Computed values

- β-Si3N4, O at an interstitial site (O_i), neutral defect, directionally averaged: r2SCAN + T-matrix and Boltzmann transport (remark: this method missed its lab check; this method makes the pure crystal's conductivity far too high) k_L (300 K, defect conc. 1e17 cm⁻³) 205 W/m·K, 300 K lattice thermal conductivity at a defect density of 1E18 cm-3 203 W/m·K, lattice thermal conductivity at room temperature for a defect concentration of 1 × 10¹⁹ cm⁻³ 190 W/m·K, lattice thermal conductivity at room temperature for a defect concentration of 1 × 10²⁰ cm⁻³ 136 W/m·K, 300 K lattice thermal conductivity at a defect density of 1E21 cm-3 67.1 W/m·K
- initially bare Cu(111), then modified (added Cl: 1.5 per nm²), recoil ejection of CuCl from the surface, kick along the outward normal to the group CuCl as a whole with ligands that it shared with its neighbours, which has 9 Cu-Cu and 2 Cl-Cu bonds to the surface and whose Cu lies 1.84 Å below the highest atom, 0.66 nm² cell at 0 K, one trajectory after a recoil of 4.85 eV: r2SCAN molecular dynamics magnetic moment summed over the atomic spheres of the CuCl at 199.4 fs 0.00 Bohr magnetons
- a-InGaZnO (In:Ga:Zn = 4:1:1), O atom (bonded to 2 In and 2 Zn; 2.97 Å from the defect) at an O vacancy holding one H (charge +1; as H on metal; the missing O was bonded to 3 In and 1 Zn; nearest metals In at 2.0 Å, In at 2.2 Å, Zn at 2.3 Å, In at 2.4 Å and Zn at 3.2 Å): LAK on r2SCAN geometries (remark: such values missed their lab check; a learned potential made the glass) ¹⁷O quadrupole coupling C_Q (eQV_zz/h) 1.82 MHz
- gaseous Mo(NMe2), name: (dimethylamido)molybdenum: ωB97X-D3(BJ) Hirshfeld charge on Mo 0.23 e, net Hirshfeld charge on the dimethylamide ligand -0.23 e, Hirshfeld atomic spin population of molybdenum 4.77, Hirshfeld α − β electron population of the N(CH₃)₂ fragment 0.23
- an isolated pair of neutral V and Ge atoms, lowest electronic state found, head-on collision, by centre-of-mass energy: scalar-relativistic LDA (remark: not checked against measurements) internuclear separation at closest approach for E = 1 eV 1.689 Å, internuclear separation at closest approach for E = 3 eV 1.614 Å, internuclear separation at closest approach for E = 10 eV 1.453 Å, internuclear separation at closest approach for E = 30 eV 1.243 Å, internuclear separation at closest approach for E = 100 eV 0.993 Å, internuclear separation at closest approach for E = 300 eV 0.757 Å
- lone oxygen adatom on the graphene surface: transition-state theory on rev-vdW-DF2 with r2SCAN+rVV10's prefactor (remark: the same calculation in r2SCAN+rVV10 missed its lab check on barriers) site-to-site jump frequency per path along the easiest direction at 25 °C 94 s⁻¹, site-to-site jump frequency per path along the easiest direction at 100 °C 21000 s⁻¹, site-to-site jump frequency per path along the easiest direction at 250 °C 1e+07 s⁻¹, site-to-site jump frequency per path along the easiest direction at 400 °C 3.2e+08 s⁻¹
- InGaZnO4 with an amorphous structure, In atom (bonded to 5 O; to 6 O without the defect; 2.35 Å from the defect) at an O vacancy (charge 0; the missing O was bonded to 2 In, 1 Ga and 1 Zn; nearest metals In at 2.1 Å, Zn at 2.2 Å, In at 2.3 Å, Ga at 2.4 Å and Zn at 3.3 Å): r2SCAN (remark: not checked against measurements; a learned potential made the glass; with the core hole its sign may differ) In 1s BE shift (initial state only) vs. mean In BE of the defect-free film 0.41 eV, defect-induced initial-state shift in the In 1s binding energy of the same atom 0.40 eV
- amorphous indium-gallium oxide (3:1 In:Ga), In atom (neighbours O at 2.06, 2.11, 2.18, 2.26, 2.31 and 2.57 Å; nearest metal In at 3.08 Å; 4.98 Å from the defect) at an O vacancy (charge +1; the missing O was bonded to 1 In and 2 Ga; nearest metals Ga at 1.7 Å, Ga at 2.2 Å, In at 2.2 Å, In at 3.2 Å and Ga at 3.2 Å): HSE06 on r2SCAN geometries (remark: a learned potential made the glass; this form is never the stable one in HSE06) N_s↑ − N_s↓ in the atom's PAW sphere 0.004 electrons, atomic p spin population (PAW sphere) 0.002 electrons, n_d↑ − n_d↓ in the atom's PAW sphere 0.000 electrons
- freestanding HfO2 membrane with (110) faces and 8 cation layers, derived from the polar oIII polymorph (Pca2_1), polar axis along c, 3 HF adsorbed on each surface per 36 Å² cell: r2SCAN+rVV10 (remark: not checked against measurements) tensile (+) or compressive (−) surface stress along the cell's 5.04 Å axis -0.31 N/m, transverse surface stress (90° to the 5.04 Å cell axis, tensile > 0) -0.40 N/m, absolute off-diagonal component of the surface stress tensor, with one axis along the 5.04 Å cell edge 0.01 N/m
- diamond-cubic Ge (Fd-3m), interstitial O: r2SCAN with HSE06 band edges (remark: a further charge may be stable; a lower state may be missing; this method missed its lab check) only stable charge state q 0.00 e
- AlN(10-10) (clean surface), etch step NF3(g) → 3 F (each on 1 Al) + N (on 1 Al and 1 N) (NF3 breaking its N-F bond), A_cell = 0.93 nm²: r2SCAN+rVV10 (remark: not checked against measurements) ΔE_ads prior to reaction (< 0 when bound) -0.55 eV, E(product) − E(separated reactants) -10.58 eV
- amorphous In-Ga-Zn oxide (In:Ga:Zn = 3:1:2), O atom (neighbours Zn at 1.99 Å (which has 4 O), In at 2.14 Å (5 O), In at 2.30 Å (5 O), In at 2.39 Å (4 O); 2.97 Å from the defect) at an O vacancy (charge 0; the missing O was bonded to 3 In and 1 Zn; nearest metals Zn at 1.5 Å, In at 2.0 Å, In at 2.4 Å, In at 2.7 Å and In at 3.4 Å): LAK on r2SCAN geometries (remark: such values missed their lab check; a learned potential made the glass; includes a lasting rearrangement of the glass) ¹⁷O quadrupole coupling C_Q (eQV_zz/h) -0.29 MHz, quadrupolar asymmetry 0.82
- Si(100)-(2×1) with H-Si-Si-H surface dimers (one H per dimer atom), reaction Mo(PhEt)2 → Mo(PhEt)* + PhEt (with further changes of bonds; Mo(PhEt)2 = bis(ethylbenzene)molybdenum), in-plane cell area 1.18 nm²: r2SCAN+rVV10 (remark: this method missed its lab check on barriers; a lower path may exist; a structure isn't fully relaxed; from a constrained structure, not a true saddle) ΔE‡ relative to the separated reactants 1.50 eV
- Cu at the Σ13 (431)[-111] symmetric tilt grain boundary in bcc Mo, most stable site, one solute atom per 1.01 nm²: r2SCAN shortest Cu–Mo interatomic distance involving the solute 2.48 Å, q_Bader of the Cu solute -0.59 e, Voronoi cell volume of the Cu solute 15.1 Å³
- short-circuited CoAl/KNbO3/CoAl (001) heterostructure with Co-terminated CoAl and with KNbO3 in the tetragonal P4mm phase, 17 cation-containing layers counted from one interface to the other in the polarization direction, KO facing the electrodes, CoAl of CsCl type strained into registry with the film, atomically abrupt, monodomain: r2SCAN+rVV10 (remark: not checked against measurements) average atoms-in-molecules (AIM) charge per cation in cation layer 7 0.83 e, average atoms-in-molecules (AIM) charge per cation in cation layer 8 2.86 e, average atoms-in-molecules (AIM) charge per cation in cation layer 9 0.83 e, average atoms-in-molecules (AIM) charge per cation in cation layer 10 2.86 e, average atoms-in-molecules (AIM) charge per cation in cation layer 11 0.83 e, average atoms-in-molecules (AIM) charge per cation in cation layer 12 2.86 e
- Langmuir–Hinshelwood step acac(a) + NH3(a) → Hacac(a) + NH2(a) over Co(0001), Hacac: acetylacetone (enol), acac: acetylacetonate: harmonic transition-state theory on RPBE//rev-vdW-DF2 common logarithm of the rate constant of the forward reaction in s⁻¹ per site, at 200 °C and unit coverages 0.6, common logarithm of the rate constant of the forward reaction in s⁻¹ per site, at 300 °C and unit coverages 2.7, common logarithm of the rate constant of the forward reaction in s⁻¹ per site, at 400 °C and unit coverages 4.1, log10(k_rev/s⁻¹) at 300 °C, per site at unit coverages 9.2